DFT results

1. wurtzite-stannite Cu2MgSnS4, temperature: 300, bands: hse06, carriers: holes, doping: 19: r²SCAN's bands fitted to HSE06's (with spin-orbit coupling) band gap of the bands used, in HSE06 with spin-orbit coupling 1.54 eV